Calculated properties

| compound | space group | case | method | remark | result |
|---|---|---|---|---|---|
| Si | - | Mn_i–Au_Si pair, charge -1, spin 5/2, about C3v symmetry, nucleus: Si with 4 Si at 2.36 to 2.44 Å and 1 Mn at 2.73 Å, 2.73 Å from the atom with the most spin, mean of 3 alike | HSE06 | sensitive to the k-mesh | net spin on the atom (in its Voronoi cell) 0.029 electrons; net s spin on the atom (in its PAW sphere) 0.002 electrons; net p spin on the atom (in its PAW sphere) 0.007 electrons; net d spin on the atom (in its PAW sphere) 0.002 electrons |
| HfSiO4 | I4_1/amd | V_Hf–Si_Hf pair, charge -1, spin 1/2, about C1 symmetry, nucleus: Si with 4 O at 1.59 to 1.67 Å, part of the defect, 3.94 Å from the atom with the most spin | PBEsol on HSE06 geometries | - | net spin on the atom (in its Voronoi cell) 0.000 electrons |
| zinc blende SiGe | - | point defect Cd_Si, an ordered alloy, charge -1, spin 1/2, about Cs symmetry, nucleus: Si with 4 Ge at 2.38 to 2.41 Å, 6.24 Å from the atom with the most spin | HSE06 | sensitive to the k-mesh | net spin on the atom (in its Voronoi cell) 0.021 electrons; net s spin on the atom (in its PAW sphere) 0.001 electrons; net p spin on the atom (in its PAW sphere) 0.009 electrons; net d spin on the atom (in its PAW sphere) 0.001 electrons |
| GaAs | - | point defect Mn_Ga, charge -1, spin 5/2, about Td symmetry, nucleus: Ga with 4 As at 2.44 to 2.46 Å, 8.03 Å from the atom with the most spin, mean of 12 alike | PBEsol on HSE06 geometries | - | net spin on the atom (in its Voronoi cell) 0.003 electrons |
| tetragonal SrTiO3 | I4/mcm | Cr on Ti's site, charge +1, spin 1/2, about C1 symmetry, nucleus: Cr with 6 O at 1.75 to 2.11 Å, part of the defect and with the most spin | HSE06 | some of the distortion may be the host's own | net spin on the atom (in its Voronoi cell) 1.046 electrons; net s spin on the atom (in its PAW sphere) 0.008 electrons; net p spin on the atom (in its PAW sphere) 0.009 electrons; net d spin on the atom (in its PAW sphere) 1.035 electrons |
| GaP | - | Si_Ga–N_P pair, charge 0, spin 1/2, about Cs symmetry, nucleus: Si with 1 N at 1.83 Å and 3 P at 2.32 to 2.33 Å, part of the defect and with the most spin | PBEsol on HSE06 geometries | probably depends on the cell's size | net spin on the atom (in its Voronoi cell) 0.096 electrons |
| ZrHfO4 | Pc | W_Hf–Ga_Hf pair, polar orthorhombic phase, Hf and Zr in alternate (001) planes, charge 0, spin 1/2, about C1 symmetry, nucleus: Hf with 7 O at 2.02 to 2.27 Å, 3.77 Å from the atom with the most spin | r2SCAN on HSE06 geometries | - | net spin on the atom (in its Voronoi cell) 0.004 electrons |
| monoclinic HfO2 | P21/c | Nb on Hf's site next to interstitial F, charge +1, spin 1/2, about C1 symmetry, nucleus: Hf with 7 O at 2.06 to 2.27 Å and 1 F at 2.23 Å, 2.2 Å from the atom with the most spin | HSE06 | - | net spin on the atom (in its Voronoi cell) -0.003 electrons; net d spin on the atom (in its PAW sphere) -0.003 electrons |
| rutile SnO2 | P4_2/mnm | point defect In_Sn, charge 0, spin 1/2, about Cs symmetry, nucleus: Sn with 6 O at 2.04 to 2.08 Å, 4.89 Å from the atom with the most spin, mean of 2 alike | DD-PBE0 on HSE06 geometries | - | net spin on the atom (in its Voronoi cell) 0.000 electrons |
| alpha-Al2O3 | R-3c | H_i–Hf_Al pair, charge +1, spin 1/2, about C1 symmetry, nucleus: Hf with 1 H at 1.92 Å and 6 O at 1.99 to 2.11 Å, part of the defect, 1.92 Å from the atom with the most spin | HSE06 | this charge is never the stable one | net spin on the atom (in its Voronoi cell) 0.076 electrons; net s spin on the atom (in its PAW sphere) 0.002 electrons; net p spin on the atom (in its PAW sphere) 0.008 electrons; net d spin on the atom (in its PAW sphere) 0.098 electrons |
| beta-Ga2O3 | C2/m | point defect Ir_Ga, charge +1, spin 1/2, on the Ga site with 6 O at a mean 2.00 Å, about Cs symmetry, nucleus: Ir with 6 O at 1.95 to 2.04 Å, part of the defect and with the most spin | r2SCAN on HSE06 geometries | - | net spin on the atom (in its Voronoi cell) 0.659 electrons |
| AlN | - | Y_Al–Y_Al pair, charge -1, spin 1/2, about Cs symmetry, nucleus: Y with 5 N at 2.15 to 3.03 Å, part of the defect and with the most spin, mean of 2 alike | r2SCAN on HSE06 geometries | - | net spin on the atom (in its Voronoi cell) 0.230 electrons |
| 4H-SiC | - | complex formed by a substitutional vanadium impurity at the silicon site and a substitutional chlorine impurity at the carbon site, 4H polytype, charge +3, spin 1/2, on the quasi-cubic site of C and the quasi-cubic site of Si, about Cs symmetry, nucleus: Si with 4 C at 1.85 to 1.94 Å and 1 V at 2.62 Å, 2.62 Å from the atom with the most spin, mean of 2 alike | PBEsol on HSE06 geometries | - | net spin on the atom (in its Voronoi cell) 0.019 electrons |
| bixbyite In2O3 | Ia-3 | W on In's site next to a vacancy of In, charge +1, spin 1/2, on the In site with 6 O at a mean 2.18 Å and the In site with 6 O at a mean 2.19 Å, about C1 symmetry, nucleus: W with 6 O at 1.78 to 2.15 Å, part of the defect, 5.44 Å from the atom with the most spin | HSE06 | this charge is never the stable one | net spin on the atom (in its Voronoi cell) 0.000 electrons |
| wurtzite ZnO | P63mc | Te on O's site, charge +1, spin 1/2, about C1 symmetry, nucleus: Te with 4 Zn at 2.51 to 2.64 Å, part of the defect and with the most spin | r2SCAN on HSE06 geometries | - | net spin on the atom (in its Voronoi cell) 0.460 electrons |
| cubic Y2O3 | Ia-3 | F on O's site next to F on O's site, charge +1, spin 1/2, about C1 symmetry, nucleus: Y with 6 O at 2.28 to 2.33 Å, 3.89 Å from the atom with the most spin | PBEsol on HSE06 geometries | this charge is never the stable one | net spin on the atom (in its Voronoi cell) 0.092 electrons |
| Ge | - | H_i–V_Ge pair, at the measured lattice, charge 0, spin 1/2, about Cs symmetry, nucleus: Ge with 4 Ge at 2.45 to 2.47 Å, 4.17 Å from the atom with the most spin, mean of 2 alike | PBEsol on HSE06 geometries | probably depends on the cell's size; sensitive to the k-mesh | net spin on the atom (in its Voronoi cell) 0.033 electrons |
| baddeleyite (ZrO2) | - | point defect Pd_Zr, charge -1, spin 1/2, about C1 symmetry, nucleus: Pd with 6 O at 1.97 to 2.25 Å, part of the defect and with the most spin | r2SCAN on HSE06 geometries | - | net spin on the atom (in its Voronoi cell) 0.648 electrons |
| hexagonal La2O3 | P-3m1 | Hf on La's site next to interstitial O, charge 0, spin 1/2, about Cs symmetry, nucleus: Hf with 5 O at 2.00 to 2.11 Å, part of the defect, 3.32 Å from the atom with the most spin | r2SCAN on HSE06 geometries | this charge is never the stable one | net spin on the atom (in its Voronoi cell) 0.000 electrons |
| zinc-blende InP | F-43m | N on P's site next to interstitial H, charge 0, spin 1/2, about C3v symmetry, nucleus: In with 4 P at 2.55 to 2.56 Å, 4.07 Å from the atom with the most spin, mean of 3 alike | DD-PBE0 on HSE06 geometries | - | net spin on the atom (in its Voronoi cell) 0.019 electrons |
| rutile GeO2 | P42/mnm | Au on Ge's site, charge -1, spin 1, about D2h symmetry, nucleus: Au with 6 O at 2.07 to 2.08 Å, part of the defect and with the most spin | DD-PBE0 on HSE06 geometries | - | net spin on the atom (in its Voronoi cell) 1.049 electrons |
| cubic diamond (C) | - | B_C–Al_C pair, charge -1, spin 1/2, about C3v symmetry, nucleus: C with 4 C at 1.51 to 1.56 Å, 4.23 Å from the atom with the most spin, mean of 3 alike | r2SCAN on HSE06 geometries | - | net spin on the atom (in its Voronoi cell) 0.007 electrons |
| Si2N2O | Cmc2_1 | F_O–B_Si pair, charge -1, spin 1/2, about C1 symmetry, nucleus: F with 1 Si at 1.69 Å, part of the defect, 1.69 Å from the atom with the most spin | r2SCAN on HSE06 geometries | this charge is never the stable one | net spin on the atom (in its Voronoi cell) 0.116 electrons |
| rutile (TiO2) | - | point defect Tc_Ti, charge +1, spin 1, about C2 symmetry, nucleus: Ti with 6 O at 1.91 to 2.07 Å, 3.63 Å from the atom with the most spin, mean of 2 alike | HSE06 | - | net spin on the atom (in its Voronoi cell) 0.011 electrons; net s spin on the atom (in its PAW sphere) 0.001 electrons; net p spin on the atom (in its PAW sphere) 0.001 electrons; net d spin on the atom (in its PAW sphere) 0.010 electrons |